We ran DFT-PBEsol on Ba2Al2O5 in P4/mmm (at 20 GPa) and found that its C33 is 351.7 GPa, its C44 is 113.9 GPa, its ν (Hill average) is 0.292, its polycrystalline longitudinal sound velocity is 7.532 km/s, its transverse wave speed cT in a polycrystalline solid is 4.083 km/s and its Debye temperature from elastic constants is 596.9 K.